Computed values

1. Na2HfWO6 (R-3): r²SCAN in-plane (ab) hole effective mass 4.5 mₑ, mh* along c 4.2 mₑ
2. NaAg2YCl6 (R3): r2SCAN+rVV10 in-plane (ab) hole effective mass 2.9 mₑ, mh* along c 1.8 mₑ
3. Cs2Zr(BO3)2 (R-3m): r2SCAN+rVV10 in-plane (ab) hole effective mass 1.3 mₑ
4. KBiCrCl6 (C2/c): r2SCAN+U+rVV10 hole effective mass at 3° from the a axis 9.3 mₑ
5. RaAlH5 (Pna2_1): r²SCAN mh* along b 0.60 mₑ, hole effective mass along a 0.90 mₑ, mh* along c 1.1 mₑ
6. Cs2CaMnI6 (P-3m1): r2SCAN+U+rVV10 in-plane (ab) hole effective mass 0.93 mₑ, mh* along c 15 mₑ
7. KBeF3 (P2_12_12_1): r²SCAN mh* along b 9.7 mₑ, hole effective mass along a 18 mₑ, mh* along c 33 mₑ
8. ZnP4 (P2_1/c): r²SCAN effective mass of holes at an angle of 5° to [10−1] 0.14 mₑ, mh* along b 0.24 mₑ, hole effective mass at 26° from the a* axis 0.74 mₑ
9. Ba2SrWO6 (C2/m): r²SCAN hole effective mass at 16° from the a axis 2.0 mₑ, hole effective mass at 16 degrees from the direction perpendicular to the ab plane 4.4 mₑ, mh* along b 6.3 mₑ
10. Mn3V(PO4)4 (Pm): r2SCAN+U mh* along b 6.4 mₑ, hole effective mass at 8° from the a axis 14 mₑ, hole effective mass at 8 degrees from the direction perpendicular to the ab plane 30 mₑ
11. CsVO(SO4)2 (P2_1/c): r²SCAN mh* along b 34 mₑ
12. KNbOI4 (C2): r2SCAN+rVV10 mh* along b 0.41 mₑ, hole effective mass at 17 degrees from the direction perpendicular to the ab plane 3.7 mₑ, hole effective mass at 17° from the a axis 6.2 mₑ
13. Na3Rh2VSe6 (C2/m): r²SCAN hole effective mass at 12° from the a axis 1.0 mₑ, mh* along b 1.6 mₑ, hole effective mass at 12 degrees from the direction perpendicular to the ab plane 6.2 mₑ
14. Fe3O2F4 (Cmmm): r2SCAN+U mh* along c 3.5 mₑ
15. GdCl2F (C2/c): r²SCAN hole effective mass at 2° from the c axis 0.91 mₑ, mh* along b 17 mₑ, hole effective mass at 2° from the a* axis 17 mₑ
16. Na2Ga2GeSe6 (Fdd2): r2SCAN+rVV10 hole effective mass along a 0.87 mₑ, mh* along c 1.4 mₑ, mh* along b 3.5 mₑ